Relaxed structures from a DFT study of Ga on Si's site near the interface of Si3N4 on the polar faces of Al0.25Ga0.75N

They can include metastable forms and reference structures, such as a clean host or a free molecule. Learned potentials proposed many of the starting structures, and made any amorphous part.

A periodic cell (Al20Ga56H21N146Si49, charge -1), relaxed in r2SCAN:
292
Lattice="11.4786 0 0 -0.4415 11.4701 0 -0.3003 -0.2072 23.7841" pbc="T T T"
H 7.259 10.326 0.028
N 10.202 1.196 0.496
N 0.033 6.629 0.562
N 9.186 4.404 0.704
N 6.991 1.982 0.806
N 3.828 2.709 0.848
N 6.096 5.027 0.756
N 2.122 8.895 0.841
N 10.559 9.678 0.826
N 4.303 11.079 0.788
N 0.75 3.515 0.859
N 8.301 7.37 0.927
N 5.241 8.041 0.903
N 1.634 0.413 0.963
N 3.099 5.801 0.958
N 7.464 10.423 1.013
Ga 8.746 2.494 1.244
Ga 10.136 7.853 1.335
Al 9.246 10.967 1.314
Ga 6.532 0.278 1.424
Ga 3.36 0.89 1.441
Al 0.403 1.675 1.366
Ga 5.686 3.195 1.391
Ga 10.957 4.872 1.412
Ga 7.835 5.567 1.442
Al 4.769 6.263 1.436
Ga 1.786 7.046 1.371
Al 0.836 10.183 1.414
Ga 2.576 4.091 1.46
Ga 6.984 8.632 1.538
Ga 3.899 9.328 1.491
N 9.224 10.935 3.236
N 0.356 1.752 3.283
N 8.789 2.513 3.261
N 10.965 4.844 3.325
N 10.099 7.841 3.299
N 0.857 10.071 3.327
N 6.524 0.204 3.377
N 3.489 0.952 3.391
N 5.658 3.322 3.358
N 2.574 4.054 3.411
N 7.823 5.545 3.371
N 4.825 6.328 3.367
N 1.733 7.111 3.374
N 3.893 9.317 3.42
N 6.944 8.612 3.45
Ga 1.682 0.442 3.919
Ga 10.094 1.24 3.945
Ga 6.994 2.014 3.926
Al 3.041 5.828 3.918
Ga 10.543 9.647 3.93
Ga 3.901 2.753 3.988
Ga 0.803 3.516 3.971
Ga 9.2 4.285 3.953
Al 6.085 5.056 3.972
Ga -0.034 6.608 3.994
Ga 8.328 7.34 3.974
Al 5.213 8.076 4.01
Al 2.135 8.853 3.995
Ga 7.452 10.433 3.967
Ga 4.342 11.141 4.034
N 2.995 5.843 5.849
N 1.689 0.458 5.895
N 10.093 1.226 5.899
N 6.983 1.957 5.902
N 3.892 2.749 5.932
N 0.772 3.543 5.926
N 9.248 4.299 5.905
N 6.102 5.042 5.859
N -0.034 6.558 5.946
N 8.331 7.359 5.913
N 5.187 8.128 5.892
N 2.16 8.851 5.898
N 10.531 9.651 5.883
N 7.418 10.455 5.922
N 4.365 11.127 5.987
Al 6.543 0.213 6.531
Ga 8.756 2.498 6.514
Ga 5.665 3.258 6.535
Ga 2.567 4.051 6.525
Al 10.979 4.801 6.525
Ga 7.869 5.556 6.498
Ga 4.77 6.318 6.517
Al 1.718 7.094 6.492
Ga 10.109 7.873 6.532
Ga 6.972 8.643 6.504
Al 3.889 9.365 6.524
Ga 0.827 10.144 6.55
Ga 9.206 10.915 6.545
Ga 3.45 0.963 6.564
Ga 0.381 1.737 6.561
N 6.532 0.217 8.435
N 10.987 4.789 8.419
N 7.82 5.552 8.433
N 1.722 7.095 8.381
N 6.94 8.626 8.447
N 3.917 9.329 8.412
N 3.417 1.002 8.526
N 0.412 1.701 8.53
N 8.752 2.502 8.456
N 5.625 3.284 8.493
N 2.606 4.006 8.486
N 4.822 6.314 8.476
N 10.101 7.911 8.472
N 0.84 10.19 8.52
N 9.206 10.914 8.495
Ga 9.194 4.312 9.032
Ga -0.045 6.602 9.027
Ga 8.31 7.359 9.014
Al 5.216 8.089 9.028
Ga 10.082 1.235 9.114
Ga 6.975 1.999 9.096
Al 3.893 2.757 9.109
Ga 0.838 3.517 9.139
Al 6.101 5.032 9.055
Ga 3.016 5.814 9.095
Ga 2.147 8.858 9.114
Ga 7.421 10.41 9.088
Ga 4.304 11.135 9.068
Al 1.712 0.452 9.169
Ga 10.553 9.693 9.194
N 6.121 5.001 10.947
N -0.027 6.642 10.946
N 8.337 7.38 10.92
N 5.203 8.086 10.91
N 3.896 2.766 11.007
N 9.188 4.314 10.952
N 2.956 5.843 11.04
N 7.422 10.415 11.047
N 4.257 11.051 11.006
N 1.676 0.453 11.084
N 10.062 1.296 11.056
N 7.033 1.985 11.065
N 0.813 3.495 11.137
N 2.17 8.809 11.077
N 10.549 9.755 11.209
Ga 10.961 4.867 11.533
Ga 6.456 0.173 11.598
Al 8.781 2.581 11.583
Ga 5.661 3.23 11.642
Ga 7.853 5.622 11.588
Ga 4.775 6.273 11.563
Ga 10.09 7.9 11.606
Ga 6.976 8.597 11.559
Al 3.921 9.269 11.603
Ga 3.461 0.967 11.718
Al 0.347 1.704 11.657
Al 1.658 7.073 11.676
Ga 2.6 4.06 11.8
Ga 9.123 11.027 11.766
Ga 0.934 10.122 11.876
H 0.233 1.496 13.232
H 3.653 1.112 13.286
N 6.092 0.041 13.428
N 8.944 2.947 13.385
N 6.972 8.284 13.437
N 10.786 5.203 13.455
N 8.067 5.771 13.5
N 5 6.117 13.456
N 1.373 7.164 13.537
N 9.978 7.819 13.495
N 4.049 8.706 13.534
N 5.572 3.15 13.734
N 2.948 4.286 13.67
N 9.022 -0.001 13.803
N 1.554 9.848 13.803
H 6.545 3.407 13.944
H -0.023 4.538 13.879
Si 9.142 4.568 13.94
H 4.248 9.636 13.94
Si 8.382 7.42 14.012
Si 5.48 7.632 14.038
Si -0.228 6.846 14.123
Si 4.55 4.668 14.232
H 0.451 2.651 14.309
Si 2.365 8.361 14.299
H 9.321 10.976 14.36
Si 5.623 1.366 14.478
Si 6.955 11.194 14.489
Si 8.848 1.728 14.572
N 0.549 3.398 15.006
Si 2.169 3.914 15.141
Si 0.896 10.606 15.123
N 7.274 1.397 15.157
N 1.532 0.809 15.39
N 10.668 10.657 15.535
N 9.195 4.316 15.605
N 3.366 2.757 15.726
N 5.679 7.676 15.739
N 8.447 7.863 15.713
N 4.663 0.491 15.774
N 10.103 1.839 15.77
N 6.58 10.184 15.781
N -0.411 6.786 15.87
Si 10.615 3.462 16.035
N 4.709 4.844 15.958
N 2.784 8.082 15.959
Si -0.093 0.811 16.149
Si 3.024 1.196 16.162
H 9.021 5.099 16.222
N 1.939 5.261 16.261
Si 7.022 8.598 16.306
Si 4.341 7.94 16.713
Si 9.777 7.576 16.763
N 1.27 10.012 16.762
Si 5.257 10.866 16.778
Si 4.536 3.364 16.869
H 6.427 2.089 16.966
Si 0.485 5.76 17.016
Si 3.435 5.427 17.078
Si -0.379 10.195 17.157
N 4.223 9.591 17.358
N 11.063 4.212 17.474
Si 2.496 9.145 17.469
N 5.69 2.375 17.615
H 6.756 6.023 17.727
N 2.595 1.378 17.807
N 10.27 8.92 17.792
N -0.14 0.319 17.865
N 9.342 6.426 17.949
N 3.986 6.774 17.898
N 6.851 0.118 18.019
N 7.087 8.788 18.013
N 3.499 4.029 18.08
H 2.054 0.633 18.222
N 0.541 6.776 18.432
H 8.738 2.123 18.54
Si 7.875 5.97 18.681
Si 7.391 10.378 18.732
Si 2.674 2.758 18.824
Si 10.046 3.885 18.911
Si 5.924 1.244 19.023
N 9.648 2.201 18.987
N 8.345 4.403 19.201
Si 10.522 6.503 19.224
N 2.085 8.828 19.209
Si 10.376 0.686 19.285
N 8.998 10.684 19.355
Si 10.104 9.294 19.502
Si 6.496 8.178 19.594
N 4.962 -0.08 19.807
N 1.278 3.013 19.84
Ga 4.299 6.236 19.77
Si 1.559 7.236 19.804
N 10.89 4.975 19.942
N 3.812 2.291 20.003
N 5.56 4.756 20.075
N 2.392 5.78 20.132
N 7.468 6.88 20.118
N 9.876 7.77 20.176
N 4.913 8.063 20.162
N 6.69 9.814 20.184
N 6.455 2.35 20.285
Si 7.136 3.953 20.315
N 2.129 0.307 20.372
Si 1.083 4.65 20.479
N -0.039 9.884 20.464
Si 1.711 10.046 20.453
Si 3.761 0.722 20.658
Si 4.953 3.283 20.654
Si 4.792 9.757 20.668
Si 1.127 1.594 20.918
N 10.989 0.933 21.015
H -0.398 10.702 20.973
Si 8.672 7.379 21.333
H 0.13 8.252 21.424
N 0.67 7.387 21.455
N 3.13 9.891 21.558
Si 7.271 10.112 21.785
N 8.384 0.29 22.033
N 7.383 4.25 22.064
N 0.729 4.823 22.208
N 9.526 6.034 22.242
N 8.203 8.753 22.205
N 4.061 0.939 22.341
H 7.564 0.866 22.252
N 4.528 3.614 22.296
N 5.542 10.183 22.277
Si 9.814 1.255 22.382
N 1.663 2.293 22.413
N 10.112 3.023 22.404
H 5.514 6.123 22.376
Si -0.184 6.245 22.513
Si 8.971 4.394 22.707
Si 5.794 4.726 22.769
Si 4.047 10.829 22.816
Si 3.417 2.407 22.907
Si 0.365 3.344 22.916
H 1.894 8.669 23.603
H 10.201 9.444 23.586
H 7.95 7.327 23.699
H 4.973 7.9 23.666

A periodic cell (Al20Ga56H21N146Si49, charge +1), relaxed in r2SCAN:
292
Lattice="11.4786 0 0 -0.4415 11.4701 0 -0.3003 -0.2072 23.7841" pbc="T T T"
H 7.267 10.307 0.023
N 10.202 1.197 0.487
N 0.033 6.63 0.553
N 9.184 4.403 0.697
N 6.992 1.978 0.786
N 3.83 2.71 0.841
N 6.097 5.024 0.756
N 2.124 8.896 0.835
N 10.56 9.678 0.82
N 4.301 11.081 0.781
N 0.751 3.515 0.853
N 8.302 7.367 0.927
N 5.242 8.04 0.898
N 1.636 0.417 0.956
N 3.097 5.8 0.955
N 7.465 10.419 1.007
Ga 8.743 2.494 1.252
Ga 10.134 7.858 1.341
Al 9.246 10.965 1.316
Ga 6.537 0.275 1.426
Ga 3.364 0.892 1.448
Al 0.398 1.679 1.369
Ga 5.69 3.188 1.397
Ga 10.954 4.87 1.415
Ga 7.838 5.567 1.45
Al 4.774 6.267 1.44
Ga 1.782 7.052 1.376
Al 0.836 10.181 1.412
Ga 2.574 4.084 1.465
Ga 6.984 8.629 1.544
Ga 3.901 9.328 1.492
N 9.225 10.935 3.232
N 0.358 1.751 3.278
N 8.789 2.512 3.256
N 10.965 4.843 3.322
N 10.101 7.841 3.296
N 0.86 10.075 3.32
N 6.525 0.205 3.372
N 3.487 0.952 3.388
N 5.661 3.319 3.354
N 2.575 4.057 3.407
N 7.823 5.544 3.37
N 4.821 6.325 3.362
N 1.736 7.109 3.367
N 3.895 9.318 3.416
N 6.944 8.61 3.45
Ga 1.682 0.442 3.928
Ga 10.094 1.238 3.945
Ga 6.996 2.011 3.933
Al 3.041 5.828 3.93
Ga 10.544 9.648 3.93
Ga 3.903 2.752 3.99
Ga 0.803 3.515 3.972
Ga 9.199 4.284 3.955
Al 6.085 5.054 3.973
Ga -0.035 6.608 3.995
Ga 8.329 7.34 3.977
Al 5.213 8.076 4.011
Al 2.136 8.855 3.994
Ga 7.453 10.432 3.968
Ga 4.343 11.14 4.034
N 1.691 0.459 5.896
N 10.094 1.227 5.895
N 6.984 1.957 5.903
N 3.892 2.75 5.931
N 0.773 3.542 5.924
N 9.249 4.298 5.903
N 6.101 5.042 5.857
N 2.995 5.842 5.851
N -0.032 6.557 5.943
N 8.332 7.358 5.912
N 5.187 8.126 5.89
N 2.16 8.85 5.895
N 10.533 9.651 5.88
N 7.419 10.454 5.919
N 4.365 11.128 5.984
Al 6.544 0.212 6.529
Ga 8.758 2.498 6.513
Ga 5.666 3.258 6.534
Ga 2.567 4.05 6.525
Al 10.979 4.801 6.522
Ga 7.87 5.556 6.495
Ga 4.771 6.318 6.517
Al 1.718 7.094 6.492
Ga 10.11 7.873 6.528
Ga 6.973 8.642 6.5
Al 3.889 9.364 6.521
Ga 0.828 10.143 6.548
Ga 9.208 10.915 6.54
Ga 3.451 0.963 6.562
Ga 0.381 1.736 6.559
N 6.532 0.216 8.433
N 10.988 4.789 8.419
N 7.821 5.552 8.431
N 1.723 7.094 8.383
N 6.941 8.625 8.444
N 3.917 9.329 8.411
N 3.418 1.002 8.526
N 0.414 1.701 8.531
N 8.754 2.501 8.455
N 5.626 3.283 8.494
N 2.607 4.006 8.488
N 4.822 6.313 8.477
N 10.102 7.91 8.469
N 0.842 10.192 8.521
N 9.209 10.915 8.491
Ga 9.194 4.311 9.024
Al 6.103 5.032 9.047
Ga -0.045 6.602 9.021
Ga 8.311 7.359 9.006
Al 5.218 8.089 9.021
Ga 10.084 1.235 9.108
Ga 6.978 1.997 9.086
Al 3.894 2.756 9.102
Ga 0.837 3.517 9.131
Ga 3.016 5.813 9.088
Ga 2.148 8.858 9.105
Ga 7.424 10.408 9.075
Ga 4.305 11.135 9.058
Al 1.713 0.455 9.165
Ga 10.554 9.692 9.181
N 9.188 4.314 10.95
N 6.122 5.003 10.945
N -0.027 6.643 10.944
N 8.338 7.381 10.916
N 5.205 8.085 10.909
N 3.897 2.766 11.009
N 2.959 5.839 11.045
N 7.426 10.413 11.039
N 4.257 11.051 11.001
N 1.681 0.458 11.092
N 10.066 1.298 11.055
N 7.034 1.982 11.062
N 0.815 3.499 11.139
N 2.17 8.807 11.075
N 10.551 9.755 11.202
Ga 10.958 4.869 11.52
Ga 4.779 6.274 11.547
Ga 6.979 8.599 11.546
Ga 6.46 0.168 11.576
Al 8.783 2.58 11.574
Ga 5.668 3.231 11.618
Ga 7.857 5.623 11.573
Ga 10.09 7.903 11.592
Al 3.921 9.269 11.586
Ga 3.469 0.964 11.71
Al 0.347 1.709 11.655
Al 1.657 7.072 11.661
Ga 9.127 11.026 11.745
Ga 2.601 4.055 11.773
Ga 0.93 10.123 11.85
H 0.233 1.524 13.239
H 3.709 1.129 13.287
N 6.098 0.023 13.413
N 8.936 2.949 13.382
N 10.775 5.208 13.448
N 6.969 8.291 13.434
N 8.056 5.776 13.495
N 4.993 6.117 13.455
N 1.38 7.149 13.539
N 9.976 7.821 13.489
N 4.046 8.704 13.531
N 5.577 3.149 13.742
N 2.966 4.275 13.685
N 9.027 -0.001 13.796
N 1.547 9.839 13.8
H 6.555 3.399 13.94
H -0.035 4.541 13.865
Si 9.133 4.57 13.931
H 4.247 9.639 13.927
Si 8.378 7.423 14.001
Si 5.478 7.64 14.028
Si -0.235 6.844 14.114
Si 4.582 4.663 14.234
H 0.446 2.673 14.293
Si 2.366 8.362 14.28
H 9.327 10.973 14.347
Si 5.631 1.357 14.437
Si 6.963 11.185 14.47
Si 8.847 1.722 14.557
N 0.54 3.412 15.005
N 7.27 1.386 15.141
Si 0.887 10.602 15.113
Si 2.144 3.943 15.153
N 1.532 0.806 15.383
N 10.662 10.662 15.53
N 9.184 4.325 15.601
N 5.678 7.673 15.735
N 8.446 7.865 15.708
N 4.66 0.514 15.756
N 10.096 1.844 15.767
N 3.326 2.791 15.755
N 6.572 10.183 15.77
N -0.409 6.794 15.867
Si 10.6 3.469 16.028
N 4.724 4.848 15.962
N 2.789 8.085 15.956
Si -0.101 0.817 16.138
Si 3.023 1.195 16.138
H 9.012 5.115 16.209
N 1.943 5.282 16.271
Si 7.022 8.599 16.294
Si 4.347 7.943 16.709
Si 9.775 7.582 16.755
N 1.263 10.011 16.755
Si 5.261 10.882 16.754
H 6.432 2.084 16.947
Si 4.555 3.375 16.867
Si 0.472 5.768 17.013
Si 3.445 5.44 17.078
Si -0.385 10.202 17.15
N 4.208 9.606 17.331
N 11.06 4.22 17.468
Si 2.485 9.15 17.466
N 5.69 2.362 17.596
H 6.752 6.027 17.721
N 2.599 1.376 17.792
N 10.267 8.924 17.789
N -0.133 0.326 17.861
N 3.991 6.784 17.9
N 6.844 0.118 18.006
N 9.345 6.439 17.953
N 7.081 8.793 18.004
N 3.509 4.03 18.075
H 1.971 0.669 18.154
N 0.538 6.779 18.433
H 8.75 2.123 18.502
Si 7.877 5.969 18.668
Si 7.388 10.384 18.723
Si 2.674 2.753 18.821
Si 10.045 3.885 18.903
Si 5.916 1.239 19.01
N 9.646 2.204 18.977
N 8.349 4.408 19.193
Si 10.522 6.503 19.228
N 2.089 8.829 19.201
Si 10.376 0.695 19.282
N 8.994 10.692 19.345
Si 10.096 9.308 19.49
Si 6.501 8.192 19.584
N 4.962 -0.082 19.795
N 1.286 3.015 19.835
Ga 4.303 6.249 19.772
Si 1.559 7.238 19.795
N 10.895 4.974 19.936
N 3.826 2.287 19.979
N 5.567 4.761 20.044
N 2.397 5.781 20.122
N 7.479 6.893 20.109
N 9.861 7.778 20.176
N 4.918 8.067 20.156
N 6.692 9.822 20.177
N 6.449 2.363 20.253
Si 7.148 3.956 20.31
N 2.126 0.31 20.352
Si 1.71 10.05 20.444
Si 1.085 4.648 20.481
N -0.043 9.88 20.458
Si 3.758 0.72 20.648
Si 4.951 3.288 20.647
Si 4.794 9.762 20.667
Si 1.121 1.59 20.914
N 10.986 0.93 21.008
H -0.407 10.692 20.978
N 0.644 7.379 21.423
Si 8.666 7.379 21.354
H 0.131 8.26 21.413
N 3.126 9.898 21.546
Si 7.267 10.124 21.783
N 8.377 0.298 22.035
N 7.38 4.248 22.052
N 0.732 4.824 22.202
N 9.523 6.03 22.232
N 8.193 8.758 22.2
N 4.06 0.942 22.325
N 4.528 3.616 22.282
N 5.537 10.19 22.265
H 7.574 0.844 22.37
Si 9.813 1.255 22.391
N 1.664 2.293 22.403
N 10.115 3.025 22.392
H 5.514 6.112 22.361
Si -0.189 6.241 22.521
Si 8.968 4.387 22.709
Si 5.796 4.721 22.783
Si 4.046 10.834 22.819
Si 3.417 2.407 22.907
Si 0.363 3.344 22.916
H 1.899 8.671 23.597
H 10.203 9.445 23.58
H 7.944 7.316 23.701
H 4.976 7.897 23.662

A periodic cell (Al20Ga56H21N146Si49, net moment 1 μB), relaxed in r2SCAN:
292
Lattice="11.4786 0 0 -0.4415 11.4701 0 -0.3003 -0.2072 23.7841" pbc="T T T"
H 7.263 10.315 0.029
N 10.202 1.198 0.494
N 0.035 6.63 0.559
N 9.184 4.405 0.702
N 6.991 1.981 0.8
N 3.829 2.71 0.848
N 6.096 5.026 0.762
N 2.123 8.896 0.843
N 10.56 9.678 0.827
N 4.302 11.082 0.787
N 0.752 3.516 0.857
N 8.302 7.369 0.93
N 5.242 8.041 0.907
N 1.635 0.414 0.958
N 3.1 5.801 0.953
N 7.465 10.421 1.014
Ga 8.745 2.495 1.248
Ga 10.137 7.855 1.339
Al 9.247 10.966 1.316
Ga 6.534 0.277 1.426
Ga 3.358 0.891 1.446
Al 0.404 1.676 1.368
Ga 5.687 3.191 1.397
Ga 10.956 4.871 1.413
Ga 7.836 5.568 1.449
Al 4.766 6.264 1.443
Ga 1.789 7.046 1.374
Al 0.837 10.184 1.415
Ga 2.577 4.093 1.464
Ga 6.984 8.63 1.544
Ga 3.9 9.329 1.493
N 9.225 10.934 3.237
N 0.356 1.751 3.284
N 8.789 2.512 3.262
N 10.965 4.842 3.326
N 10.1 7.839 3.301
N 0.858 10.072 3.328
N 6.524 0.203 3.377
N 3.488 0.951 3.393
N 5.659 3.32 3.362
N 2.574 4.053 3.413
N 7.823 5.543 3.375
N 4.824 6.326 3.371
N 1.734 7.109 3.376
N 3.894 9.316 3.422
N 6.944 8.61 3.455
Ga 1.682 0.441 3.921
Ga 10.094 1.238 3.945
Ga 6.994 2.012 3.93
Al 3.041 5.826 3.923
Ga 10.543 9.646 3.931
Ga 3.901 2.751 3.991
Ga 0.803 3.514 3.972
Ga 9.2 4.283 3.955
Al 6.084 5.054 3.975
Ga -0.034 6.606 3.995
Ga 8.328 7.339 3.977
Al 5.213 8.074 4.013
Al 2.135 8.852 3.997
Ga 7.452 10.431 3.968
Ga 4.342 11.139 4.035
N 1.69 0.456 5.898
N 10.093 1.223 5.9
N 6.983 1.955 5.906
N 3.891 2.746 5.937
N 0.772 3.54 5.929
N 9.249 4.296 5.908
N 6.101 5.039 5.864
N 2.995 5.839 5.854
N -0.034 6.554 5.949
N 8.331 7.356 5.916
N 5.186 8.124 5.896
N 2.16 8.847 5.901
N 10.532 9.648 5.884
N 7.418 10.452 5.924
N 4.365 11.124 5.99
Al 6.543 0.209 6.53
Ga 8.757 2.495 6.513
Ga 5.665 3.255 6.535
Ga 2.566 4.047 6.525
Al 10.979 4.797 6.524
Ga 7.869 5.553 6.497
Ga 4.769 6.314 6.518
Al 1.718 7.09 6.494
Ga 10.109 7.87 6.53
Ga 6.972 8.639 6.502
Al 3.889 9.361 6.524
Ga 0.827 10.14 6.548
Ga 9.207 10.912 6.542
Ga 3.449 0.959 6.564
Ga 0.381 1.733 6.559
N 6.531 0.211 8.437
N 10.987 4.785 8.423
N 7.819 5.548 8.435
N 1.723 7.088 8.387
N 6.939 8.621 8.448
N 3.916 9.324 8.415
N 3.417 0.996 8.531
N 0.412 1.696 8.534
N 8.753 2.497 8.458
N 5.625 3.279 8.499
N 2.606 4 8.493
N 4.819 6.308 8.482
N 10.101 7.906 8.473
N 0.841 10.186 8.523
N 9.207 10.91 8.495
Ga 9.193 4.307 9.028
Ga -0.046 6.598 9.024
Ga 8.309 7.355 9.01
Al 5.216 8.084 9.025
Ga 10.083 1.23 9.111
Ga 6.977 1.993 9.09
Al 3.893 2.749 9.105
Ga 0.835 3.511 9.134
Al 6.101 5.028 9.052
Ga 3.015 5.807 9.095
Ga 2.147 8.853 9.11
Ga 7.423 10.404 9.08
Ga 4.304 11.129 9.064
Al 1.711 0.448 9.168
Ga 10.553 9.688 9.186
N -0.028 6.637 10.947
N 8.336 7.376 10.918
N 5.201 8.078 10.912
N 3.898 2.757 11.014
N 9.187 4.309 10.952
N 6.121 4.997 10.951
N 7.425 10.408 11.043
N 4.258 11.044 11.007
N 1.677 0.449 11.091
N 10.064 1.292 11.057
N 7.034 1.978 11.065
N 0.814 3.492 11.144
N 2.956 5.829 11.057
N 2.169 8.8 11.078
N 10.55 9.749 11.205
Ga 10.956 4.865 11.527
Ga 6.46 0.163 11.585
Al 8.782 2.576 11.579
Ga 5.668 3.224 11.624
Ga 7.857 5.619 11.582
Ga 4.778 6.269 11.557
Ga 10.088 7.897 11.599
Ga 6.976 8.592 11.551
Al 3.919 9.261 11.597
Ga 3.464 0.952 11.716
Al 0.346 1.701 11.658
Al 1.654 7.067 11.673
Ga 2.602 4.041 11.775
Ga 9.127 11.019 11.754
Ga 0.93 10.114 11.865
H 0.233 1.521 13.24
H 3.668 1.11 13.287
N 6.109 0.027 13.421
N 8.938 2.945 13.385
N 6.966 8.283 13.435
N 10.77 5.206 13.451
N 8.052 5.77 13.501
N 4.982 6.113 13.463
N 1.379 7.139 13.545
N 9.973 7.819 13.491
N 4.044 8.7 13.535
N 2.98 4.236 13.705
N 9.036 -0.008 13.799
N 5.584 3.142 13.755
N 1.545 9.832 13.803
H 6.564 3.393 13.944
H -0.042 4.54 13.871
Si 9.13 4.567 13.938
H 4.242 9.631 13.937
Si 8.377 7.42 14.009
Si 5.475 7.637 14.038
Si -0.238 6.844 14.121
H 0.45 2.677 14.298
Si 4.598 4.66 14.25
Si 2.363 8.353 14.301
H 9.338 10.97 14.354
Si 5.659 1.353 14.458
Si 6.973 11.178 14.481
Si 8.859 1.718 14.562
N 0.536 3.42 15.006
Si 0.895 10.602 15.117
N 7.288 1.383 15.154
Si 2.128 3.962 15.175
N 1.542 0.81 15.379
N 10.671 10.666 15.533
N 9.179 4.32 15.606
N 5.677 7.675 15.739
N 8.444 7.865 15.711
N 4.667 0.527 15.757
N 10.108 1.845 15.765
N 3.31 2.811 15.786
N 6.577 10.183 15.778
N -0.416 6.793 15.869
Si 10.598 3.471 16.038
N 4.731 4.848 15.971
N 2.784 8.082 15.964
Si -0.092 0.817 16.145
Si 3.033 1.19 16.14
H 9.008 5.108 16.218
N 1.939 5.294 16.274
Si 7.021 8.597 16.307
Si 4.343 7.955 16.714
Si 9.772 7.584 16.763
N 1.271 10.019 16.757
Si 5.265 10.879 16.774
Si 4.576 3.388 16.895
H 6.444 2.091 16.965
Si 0.469 5.778 17.024
Si 3.44 5.451 17.086
Si -0.378 10.202 17.157
N 4.218 9.61 17.342
N 11.063 4.222 17.471
Si 2.493 9.154 17.47
N 5.705 2.375 17.613
H 6.757 6.029 17.724
N 2.605 1.383 17.79
N 10.268 8.928 17.789
N -0.124 0.331 17.863
N 4.003 6.786 17.904
N 6.852 0.125 18.015
N 9.343 6.433 17.951
N 7.085 8.792 18.012
H 1.961 0.681 18.136
N 3.498 4.03 18.07
N 0.536 6.787 18.435
H 8.733 2.128 18.549
Si 7.875 5.975 18.68
Si 7.393 10.382 18.731
Si 2.672 2.752 18.832
Si 10.043 3.891 18.911
Si 5.929 1.241 19.033
N 9.652 2.207 18.975
N 8.345 4.407 19.197
Si 10.518 6.51 19.232
N 2.088 8.833 19.203
Si 10.379 0.695 19.286
N 9 10.693 19.346
Si 10.103 9.301 19.502
Si 6.501 8.186 19.598
N 4.966 -0.076 19.803
N 1.279 3.015 19.832
Ga 4.306 6.254 19.787
Si 1.558 7.241 19.803
N 10.891 4.979 19.939
N 3.824 2.291 19.988
N 5.554 4.755 20.05
N 2.395 5.779 20.115
N 7.467 6.882 20.118
N 9.87 7.779 20.178
N 4.916 8.073 20.163
N 6.694 9.822 20.183
N 6.459 2.357 20.28
Si 7.14 3.96 20.314
N 2.13 0.317 20.352
Si 1.713 10.055 20.445
Si 1.079 4.652 20.48
N -0.036 9.889 20.46
Si 3.762 0.721 20.655
Si 4.956 3.284 20.657
Si 4.794 9.765 20.671
Si 1.125 1.594 20.919
N 10.989 0.936 21.012
H -0.397 10.704 20.973
Si 8.67 7.383 21.34
N 0.671 7.385 21.443
H 0.139 8.255 21.417
N 3.129 9.906 21.549
Si 7.27 10.119 21.788
N 8.383 0.296 22.035
N 7.378 4.258 22.06
N 0.732 4.825 22.203
N 9.526 6.036 22.238
N 8.198 8.757 22.204
N 4.061 0.946 22.334
H 7.568 0.861 22.301
N 4.528 3.618 22.292
N 5.54 10.191 22.273
Si 9.813 1.257 22.39
N 1.665 2.298 22.407
N 10.112 3.027 22.4
H 5.507 6.118 22.371
Si -0.183 6.247 22.517
Si 8.969 4.396 22.709
Si 5.793 4.726 22.784
Si 4.047 10.836 22.819
Si 3.416 2.41 22.911
Si 0.364 3.347 22.916
H 1.896 8.67 23.605
H 10.202 9.444 23.587
H 7.948 7.322 23.703
H 4.974 7.896 23.67
